Calculated properties

We ran GFN1-xTB (tight binding) on Al2PAs (P3m1, #156) (-2.4% uniaxial strain along [0001]) and found that its energy relative to the unstrained structure is 4.799 meV/atom and its uniaxial stress (+ tensile, − compressive) is -2.991 GPa.

When Y2Mn2O7 (Fd-3m) (-1.5% biaxial strain in the (001) plane) is calculated with SevenNet-l3i5 (machine-learned potential), the energy relative to the unstrained structure is 5.384 meV/atom and the average in-plane normal stress (+ tensile, − compressive) is -5.042 GPa.

When Zn3Cd2MgO6 (P3m1, #156) (+2% biaxial strain in the (0001) plane) is calculated with DFT (LDA), the energy relative to the unstrained structure is 4.930 meV/atom and the average in-plane normal stress (+ tensile, − compressive) is 3.174 GPa.

When Na2KCl3 (Immm, #71) (+2% uniaxial strain along [100]) is calculated with DFT (LDA), the energy relative to the unstrained structure is 0.903 meV/atom and the uniaxial stress (+ tensile, − compressive) is 0.628 GPa.

We ran DFT-PBE on strontium nitride chloride (R-3m, #166) (-3% biaxial strain in the (0001) plane) and found that its energy relative to the unstrained structure is 15.68 meV/atom and its average in-plane normal stress (+ tensile, − compressive) is -3.568 GPa.

We ran MACE-MPA-0 (machine-learned potential) on PtZrSi (Pnma, #62) (-3% biaxial strain in the (001) plane) and found that its energy relative to the unstrained structure is 33.82 meV/atom and its average in-plane normal stress (+ tensile, − compressive) is -11.36 GPa.

When barium tin oxide (Imma, #74) (-1.6% uniaxial strain along [001]) is calculated with rigid-ion Morse (force field) (remark: doubtful), the energy relative to the unstrained structure is 2.707 meV/atom and the uniaxial stress (+ tensile, − compressive) is -3.902 GPa.

We ran DFT-PBEsol on Al4PAs2Sb (Pm, #6) (-2.25% biaxial strain in the (010) plane) and found that its energy relative to the unstrained structure is 10.37 meV/atom and its average in-plane normal stress (+ tensile, − compressive) is -3.046 GPa.

When SnAu2Ag (Pmm2, #25) (+1.2% uniaxial strain along [010]) is calculated with DFT-PBEsol (remark: doubtful: the k-mesh, or the interpolation on it, may be too coarse), the energy relative to the unstrained structure is 0.661 meV/atom and the uniaxial stress (+ tensile, − compressive) is 0.700 GPa.

When AlGaN2 (Cm, #8) (-1.2% biaxial strain in the (100) plane) is calculated with CHGNet 0.3.0 (machine-learned potential), the energy relative to the unstrained structure is 3.551 meV/atom and the average in-plane normal stress (+ tensile, − compressive) is -4.332 GPa.

When GaAg2Tb (Fm-3m, #225) (-1.6% uniaxial strain along [001]) is calculated with PET-OMat-S (machine-learned potential), the energy relative to the unstrained structure is 0.236 meV/atom and the uniaxial stress (+ tensile, − compressive) is -0.242 GPa.

We ran PET-OMAD-S (machine-learned potential) on In4TeSe2S (Fmm2, #42) (-3% biaxial strain in the (001) plane) and found that its energy relative to the unstrained structure is 10.49 meV/atom and its average in-plane normal stress (+ tensile, − compressive) is -2.159 GPa.

When stishovite (SiO2) (P42/mnm) (+1.5% uniaxial strain along [100]) is calculated with DFT-PBEsol, the energy relative to the unstrained structure is 1.587 meV/atom and the uniaxial stress (+ tensile, − compressive) is 4.692 GPa.

When RuGe (Pm-3m, #221) (-2.4% uniaxial strain along [001]) is calculated with DFT-PBE, the energy relative to the unstrained structure is 8.621 meV/atom and the uniaxial stress (+ tensile, − compressive) is -8.270 GPa.

When GeSiO4 (C2, #5) (-2% biaxial strain in the (001) plane) is calculated with DFT-PBEsol, the energy relative to the unstrained structure is 2.612 meV/atom and the average in-plane normal stress (+ tensile, − compressive) is -1.373 GPa.

We ran DFT (LDA) on ZnCaO2 (P3m1, #156) (-1.5% biaxial strain in the (11-20) plane) and found that its energy relative to the unstrained structure is 2.274 meV/atom and its average in-plane normal stress (+ tensile, − compressive) is -1.530 GPa.